First-principles data

With r2SCAN-D4//ωB97X-D3(BJ), we obtain for the gas-phase abstraction Ir(EtCp)(CO)2 + H → Ir(cyclo[C(CH2CH2)CHCHCHCH])(CO)2 + H2 (remark: the same calculation in ωB97M-V missed its lab check on activation energies) an enthalpy of activation at 298 K (doublet pathway, from separated reactants) of 9.0 kJ mol⁻¹.

Calculations on the gas-phase reaction Ni(CH₂CHCH₂)₂ + CH₃CH₂OH → Ni(CH₂CHCH₂)(CH₃CH₂O) + CH₃CHCH₂ with r2SCAN-D4//ωB97X-D3(BJ) (remark: the same calculation in ωB97M-V missed its lab check on activation energies; the saddle lies below the separated products) yield an enthalpy barrier at 298 K with respect to the free reactants on the singlet potential energy surface of 27.8 kJ mol⁻¹.